DFT results

crystal & symmetry & case & functional & computed lowest direct band-gap energy E$_{dir}$ [eV] & experiment \\
\hline
magnesium aluminate spinel & Fd-3m, no. 227 & - & DFT-LDA & 5.248 & - \\
B2NP & P3m1 & +1.8% shear strain between [11-20] and [1-100] & RPBE & 0.718 & - \\
KLiTe & P4/nmm & -1% uniaxial strain along [001] & DFT-LDA & 2.613 & - \\
hexagonal sodium antimonide & - & under biaxial strain of +2% in the (0001) plane & rSCAN & 0.773 & Na3Sb (hexagonal, Na3As type, P63/mmc): band gap 1.1 eV (n-type) \\